Cd$_2$Hg$_2$ZnTe$_5$ (space group Imm2, no. 44) by DFT (LDA) (remark: without LO-TO splitting) → highest Γ-point phonon frequency 189 cm-1
MgAl2As2 (space group R-3m) by PBE+D3(BJ) (remark: doubtful; without LO-TO splitting) → highest Γ-point phonon frequency 433 cm-1
Mg2HgCo3O6 (space group P3m1) by CHGNet 0.3.0 (machine-learned potential) (remark: without LO-TO splitting) → highest Γ-point phonon frequency 448 cm-1
ZrSi$_3$O$_8$ (space group Cmmm, no. 65), lattice fixed to that of GeSi$_3$O$_8$ by DFT (PBEsol) (remark: without LO-TO splitting) → highest Γ-point phonon frequency 1041 cm-1
HfSSe (space group P2$_1$/m, no. 11), +1.6% strain along [001], no Poisson relaxation by PBE+D3(BJ) (remark: without LO-TO splitting) → highest Γ-point phonon frequency 307 cm-1
HfZr (space group P-6m2), +1% biaxial strain in the (0001) plane by DFT (LDA) (remark: without LO-TO splitting) → highest Γ-point phonon frequency 144 cm-1
L12 Pt3Sn (space group Pm-3m) by DFT (PBE) (remark: without LO-TO splitting) → highest Γ-point phonon frequency 164 cm-1
hcp Ni, biaxially strained by -0.8% in the (11$\bar{2}$0) plane by DFT (PBEsol) (remark: without LO-TO splitting) → highest Γ-point phonon frequency 316 cm-1
SiSn (space group F$\bar{4}$3m, no. 216), +2% strain along [111], no Poisson relaxation by DFT (PBE) (remark: without LO-TO splitting) → highest Γ-point phonon frequency 329 cm-1
B$_6$Al$_2$P$_7$As (space group P3m1, no. 156) by PET-OMAD-S (machine-learned potential) (remark: without LO-TO splitting) → highest Γ-point phonon frequency 745 cm-1
GaHO2, sheet by PW91 (remark: without LO-TO splitting) → highest Γ-point phonon frequency 1384 cm-1
In5AlN6 (space group Pmm2) by DFT (PBE) (remark: without LO-TO splitting) → highest Γ-point phonon frequency 640 cm-1
AsBN2 (space group R3m) by rev-vdW-DF2 (remark: without LO-TO splitting) → highest Γ-point phonon frequency 974 cm-1
InGa$_3$Se$_2$S$_2$ (space group P3m1, no. 156) by PBE+D3(BJ) (remark: without LO-TO splitting) → highest Γ-point phonon frequency 320 cm-1
Ge$_5$Si (space group Imm2, no. 44), biaxially strained by +1.5% in the (001) plane by DFT (r2SCAN) (remark: without LO-TO splitting) → highest Γ-point phonon frequency 385 cm-1
CoNiSi4 (space group P4/mmm) by DFT (PBEsol) (remark: without LO-TO splitting) → highest Γ-point phonon frequency 432 cm-1
MoS2, sheet, +1% biaxial strain in its plane by MACE-MPA-0+D3(BJ) (machine-learned potential) (remark: without LO-TO splitting) → highest Γ-point phonon frequency 449 cm-1
zinc-blende AlP by DFT (PBE) (remark: without LO-TO splitting) → highest Γ-point phonon frequency 426 cm-1; vs measured: zone-centre TO phonon = 54.6 meV (300 K)
Ta$_2$AuCu (space group Pmmm, no. 47) by MACE-MPA-0 (machine-learned potential) (remark: without LO-TO splitting) → highest Γ-point phonon frequency 178 cm-1
HfWO$_4$ (space group P4/mmm, no. 123) by DFT (PBE) (remark: without LO-TO splitting) → highest Γ-point phonon frequency 631 cm-1
Ba3SrSi8 (space group R32) by PET-OMat-S (machine-learned potential) (remark: without LO-TO splitting) → highest Γ-point phonon frequency 348 cm-1
GeSi7 (space group P-43m) by DFT (PBE) (remark: without LO-TO splitting) → highest Γ-point phonon frequency 490 cm-1
Cs3NbAl2Ge3 (space group P-62m) by PET-OMat-S (machine-learned potential) (remark: without LO-TO splitting) → highest Γ-point phonon frequency 302 cm-1
SrSi2 (space group P-3m1) by DFT (r2SCAN) (remark: without LO-TO splitting) → highest Γ-point phonon frequency 417 cm-1